Simulation summary

Nb4V2C3 (C2/m), (110) surface, 9.0 Å film by MACE-MPA-0 (machine-learned potential) => surface energy 2.70 J/m²
Si2SnGe (P4/mmm), (110) facet, 5.4 Å film by DFT (PBE) (remark: doubtful) => surface energy 0.27 J/m²
Al2RhRu (P4/mmm), (110) facet, 4.2 Å film by PET-OMat-S (machine-learned potential) => surface energy 2.13 J/m²
MoW2 (Fmmm), (001) facet, 6.7 Å film by EAM (force field) => surface energy 2.68 J/m²
CdHgS2 (R3m), (11-20) surface, 6.3 Å film by DFT (PBE) => surface energy 0.29 J/m²
HfTiO4 (Pmma), (100) surface, 5.9 Å film by PET-OMAD-S (machine-learned potential) => surface energy 0.93 J/m²
Pt3TeSSe4 (Cm), (010) facet, 5.7 Å film by DFT (PBEsol) => surface energy 0.95 J/m²
TiSiO4 (Cmmm), (100) facet, 12.6 Å film by WC (remark: doubtful: it includes the strain energy of another functional's geometry) => surface energy 0.77 J/m²